{"formula": "BaCaW2O8", "sg": "I-4", "case": "-0.5% biaxial strain in the (001) plane", "xc": "DFT-PBEsol", "volume [Å³ per atom]": 15}
{"formula": "CdInGaSe4", "sg": "I-4", "case": "-4.5% (110) biaxial strain, out-of-plane dimension fixed", "xc": "DFT (r2SCAN)", "mean distance to the nearest neighbour [Å]": 2.447, "shortest distance from Se to its first shell of neighbours [Å]": 2.383, "longest distance from Se to its first shell of neighbours [Å]": 2.629}
{"formula": "AlB5N5P", "sg": "P3m1", "xc": "r²SCAN+D3(BJ)", "volume [Å³ per atom]": 10}
{"formula": "ordered CdSe0.5Te0.5", "sg": "P3m1", "xc": "mBJ", "calculated smallest direct gap [eV]": 1.410}
{"formula": "InGa5As3Bi3", "sg": "P3m1", "case": "on the lattice of InGa5As3Sb3", "xc": "r²SCANh", "calculated smallest direct gap [eV]": 0.275}
{"formula": "Na2CdSiO4", "sg": "C2221", "xc": "DFT (r2SCAN)", "energy of formation [eV per atom]": -2.2}
{"formula": "InAl2As3", "sg": "I-4m2", "xc": "DFT (LDA)", "lattice constant a [Å]": 4.084, "lattice constant c [Å]": 17.28, "density [g/cm³]": 4.534, "mean distance to the nearest neighbour [Å]": 2.475}
{"formula": "CaCu5-type lanthanum pentanickel", "case": "P = 16 GPa", "xc": "WC", "remark": "doubtful: the smearing may have much effect on the result", "largest spin moment on one atom [μB]": 0.000}
{"formula": "Ba2Ti2Fe2As4O", "sg": "I4/mmm", "case": "under biaxial strain of +1.2% in the (001) plane", "xc": "DFT-PBE", "remark": "doubtful", "density of states within about 0.4 eV of the Fermi level [states/eV per atom]": 0.696, "energy relative to the unstrained cell [meV/atom]": 3.197, "mean in-plane stress, positive in tension [GPa]": 2.157}
{"formula": "PbGeO2", "sg": "Cmc21", "xc": "HSE06@PBE", "calculated band gap [eV]": 2.3}
{"formula": "Zn3Pt3Si2", "sg": "Pmmm", "case": "at 4 GPa", "xc": "SevenNet-0 (machine-learned potential)", "remark": "doubtful: it relaxed to a cell whose proportions differ from the given one's by over 8%", "volume [Å³ per atom]": 14}
{"formula": "AgCuAl", "sg": "I4mm", "xc": "PET-OMat-S (machine-learned potential)", "energy of formation [eV per atom]": -0.1}
{"formula": "ordered PbSn4Se2.5Te2.5", "sg": "Cm", "case": "under biaxial strain of -1.6% in the (001) plane", "xc": "DFT (LDA)", "volume [Å³ per atom]": 28}
{"formula": "NiAgCu2", "sg": "R-3m", "xc": "DFT-PBE", "remark": "doubtful: it includes the strain energy of another functional's geometry", "energy of formation [eV per atom]": 0.1}
{"formula": "Ge11Si", "sg": "P3m1", "xc": "GFN1-xTB (tight binding)", "remark": "without LO-TO splitting", "top optical phonon [cm⁻¹]": 315}
{"formula": "B3N2P", "sg": "Imm2", "case": "under uniaxial strain of -1.6% in the [100] direction", "xc": "DFT (r2SCAN)", "remark": "doubtful", "hole mass (harmonic mean over directions) [m_e]": 0.338}